Simulation summary

| crystal | space group | method | result | measured |
|---|---|---|---|---|
| SrAgNbO₄ | Cmcm, orthorhombic | r²SCAN | volume 16.4 A^3/atom | - |
| Pt₂ThO₄ | I4₁/a, tetragonal | r²SCAN | calculated density 12.50 g/cm3; energy relative to competing phases 122 meV per atom; cohesive energy Ec 6.06 eV per atom | - |
| BaLaCu₂O₄ | Pmma, orthorhombic | PBE0 | theoretical minimum vertical gap between the valence and conduction bands 3.74 eV; calculated density 6.22 g/cm3; energy relative to competing phases 34 meV per atom | - |
| scrutinyite (lead(IV) oxide) | - | r²SCAN | formation energy per atom -0.96 eV per atom | formation enthalpy = -265.8 kJ/mol (α, 298 K) |